* t-phase Hf0.5Zr0.5O2 (space group P42/nmc) with 12.5 cation% Ti, stress-free, one quasi-random Hf14Zr14Ti4O64 cell: r2SCAN+rVV10 (remark: the tetragonal cell is distorted, and is tetragonal only on average) CN_eff(Ti) 4.8, mean interatomic distance from Ti to its bonded neighbors 1.914 Å, CN_eff(Hf) 6.3, mean interatomic distance from Hf to its bonded neighbors 2.118 Å, CN_eff(Zr) 6.5, mean interatomic distance from Zr to its bonded neighbors 2.141 Å
* reaction Cu(dmap)2* → Cu(dmap)* + dmap* on Al-terminated θ-CuAl2(001) precovered with 1.1 dmap per nm², 1.83 nm² cell, dmap: 1-dimethylamino-2-propoxide: harmonic transition-state theory on optB88-vdW//rev-vdW-DF2 (remark: the same calculation in rev-vdW-DF2 missed its lab check on clean surfaces' barriers; the surface itself rearranges; may be too fast, as any rise to the separated fragments isn't counted) log10 of the forward rate constant in s⁻¹ at 200 °C 10.3, log10 of the forward rate constant in s⁻¹ at 300 °C 10.7, log10 of the forward rate constant in s⁻¹ at 400 °C 11.0, log10 of the reactive sticking probability at 300 °C, assuming no blocking by the layer 0.0
* gaseous HfCp(NMe2)⁻, anion of: (cyclopentadienyl)(dimethylamido)hafnium: ωB97M-V//ωB97X-D3(BJ) multiplicity of the most stable spin state 2
* gaseous SiCl⁻, triplet, anion of: chlorosilylidyne radical: ωB97M-V//ωB97X-D3(BJ) (remark: the singlet is spin-contaminated, so the true gap is probably about twice this) electronic energy difference (singlet minus triplet) 0.28 eV
* SiH(SiH3)2-H + H2SO5 reaction (aqueous Si-H oxidation, cluster model of Si), 3 further explicit waters, etchant at 1 mol/L, its parts already together, one-step oxidation: ωB97M-V/C-PCM//B3LYP-D4 (remark: this method missed its lab check; B3LYP-D4 and ωB97M-V disagree, so the saddle may be misplaced; probably too high, as this functional overestimates saddles with a long O-O bond) Gibbs free energy barrier at 25 °C (largest rise from the reactants or any preceding minimum) 153.8 kJ/mol, log10 of the Eyring rate constant per bond (s⁻¹) at 25 °C and 1 M preassociated etchant -14.2
* methylated amorphous SiO2 (a model of SiOCH), with 2.8 Si-CH3 and 1.4 OH per nm², phenol adsorbed, 1.45 nm² cell: rev-vdW-DF2//r2SCAN+rVV10 (remark: not checked against measurements; one patch of a glass that a learned potential made; the slab may have a lower form) adsorption energy of the intact molecule, negative when bound -0.80 eV
* substrate-free 1L h-BN with one adsorbed Se atom: HSE06 (remark: such values missed their lab check) (1+/0) defect level above the top of the valence band -0.08 eV, (+1/0) transition level referenced to vacuum -6.65 eV, (0/1-) defect level above the top of the valence band 3.73 eV, (0/-1) transition level referenced to vacuum -2.84 eV
* Si substituting for Co at the asymmetric 61.9° grain boundary (1 -5 5)/(-7 -1 1) (Σ17) in fluorite CoSi2, lowest arrangement found, 3.96 antisite atoms per nm²: r2SCAN + Landauer transport (remark: this method missed its lab check on pure metals' clean boundaries; includes any change in the boundary's own structure; may not be converged) increase in resistance-area product over the clean boundary -0.72 fΩ m²
* antipolar Pbca-HfO2 with 3.12% of the host cations replaced by cadmium and 1.56% of the oxygen sites left vacant to compensate, stress-free, one quasi-random Hf31CdO63 cell: r2SCAN+rVV10 (remark: not checked against measurements) energy relative to the polar orthorhombic Pca2_1 phase -17.8 meV per formula unit
* rutile TiO2 with 1 Ti replaced by In and 1 by P in a supercell of 8 formula units, lowest arrangement found, stress-free, space group Cm, the ideal rutile cell's axes a ≤ b, single domain at 0 K and fixed strain: r2SCAN+rVV10 with PBEsol's Born charges and ε∞ (remark: this method missed its lab check; the field probably drives it into or near another form; the cell is polar, so this may be a frozen ferroelectric's response; undoped rutile TiO2 comes out much too soft) relative permittivity ε_r in the b direction from the D–E chord between ±1 MV/cm 138, induced dipole moment per unit volume along b at 1 MV/cm (dielectrically stiffer sense) 7.69 μC cm⁻², stored energy density ∫E dP from 0 to 1 MV/cm along b, on the stiffer side of the P–E curve 3.63 J/cm³, induced polarisation along the b axis at 1 MV/cm (softer polarity) 16.61 μC cm⁻², volumetric capacitive energy density at 1 MV cm⁻¹ along b, for the field sign giving the larger induced polarization 9.16 J/cm³
* wurtzite AlN co-doped with Ca (8.33% of cation sites) and Si (8.33% of cation sites), (0001) film at +3% biaxial strain, one quasi-random Al40Ca4Si4N48 cell: PBEsol (remark: not checked against measurements) static dielectric constant perpendicular to c at fixed strain 9.66, static dielectric constant parallel to c at constant strain, ε_∥^S 11.30
* MoB in I41/amd, r2SCAN structure: r2SCAN + SOC (ρ₀λ)_a, constant mean free path 9.29 ×10⁻¹⁶ Ω m², (ρ₀λ)_c, constant mean free path 14.1 ×10⁻¹⁶ Ω m², resistivity-mean free path product ρλ in the constant-λ approximation (from the orientationally averaged conductivity) 10.5 ×10⁻¹⁶ Ω m²